DFT results

transition-state theory on rev-vdW-DF2//r2SCAN+rVV10 (no better than guessing on published processes) gives the initial uptake of Mo(CO)6 after the inhibitor butylamine (100 Pa; a full layer wherever it stays) on bare Mo(110) versus amorphous Si3N4 with 4.3 NH2 and 4.3 NH per nm² (precursor at 10 Pa) (remark: this method missed its lab check on sticking probabilities; first steps on ideal surfaces, not a film's selectivity; one patch of a glass that a learned potential made; the slab has a lower form; this approach missed its lab check on selectivity; uptake on Si3N4 may be too low) a log10 of the uptake rate on Mo(110) over that on Si3N4 (150 °C) of -33.9.